Simulation summary

We ran HSE06 on r2SCAN geometries on a Zn atom (bonded to 5 O; 3.46 Å from the defect) at interstitial H (charge -1; as H on metal; nearest metals Ga at 1.6 Å, Zn at 2.3 Å, Zn at 2.4 Å, Ga at 2.7 Å and Zn at 3.1 Å) in amorphous multicomponent oxide with In, Ga and Zn cations in a mole ratio of 1:3:2 (remark: such values missed their lab check; a learned potential made the glass; usually not the lowest form at this charge) and found that its electric quadrupole interaction constant C_Q(⁶⁷Zn) is -19.1 MHz.
When a single interstitial Ag atom in a-Al2O3 (defect charge +2, EF at mid-gap, mean over cells (lowest-energy site in each)) is calculated with r2SCAN+rVV10 on r2SCAN geometries (remark: not checked against measurements; a learned potential made the glass; the glass settled further in some cells), the incorporation energy with respect to bulk Ag is 3.51 eV and the E_sol vs. isolated Ag atom is 0.34 eV.
We ran ωB97M-V/C-PCM//B3LYP-D4 on the neutral hydrolysis of the B–O bond of the borosilicate glass model cluster B(OH)2–OSi(OH)3 in water (associative route in pure H₂O, 2 explicit waters in addition to the reactants) (remark: this method missed its lab check; in ωB97M-V/SMD it lies below a neighboring minimum, so is no barrier from that side) and found that its Gibbs energy ΔG of transition state 3 (hydrogen transfer step) with respect to infinitely separated reactants at 25 °C is 71.0 kJ mol⁻¹ and its Gibbs energy ΔG of the fourth TS (boron–oxygen bond cleavage and hydrogen transfer) relative to the separate reactants at 25 °C is 72.8 kJ mol⁻¹.
We ran harmonic transition-state theory on optB88-vdW//rev-vdW-DF2 on the reaction HCHO* → CH2* + O* on Mo(110) precovered with 3.6 PF3 per nm² (1.12 nm² cell) (remark: the same calculation in rev-vdW-DF2 missed its lab check on clean surfaces' barriers) and found that its log10 of the forward rate coefficient in s⁻¹ at 200 °C is 9.3, its log10 of the forward rate coefficient in s⁻¹ at 300 °C is 10.0, its log10 of the forward rate coefficient in s⁻¹ at 400 °C is 10.5 and its base-10 logarithm of the per-site reverse rate constant in s⁻¹ at 300 °C and unit coverages is -4.9.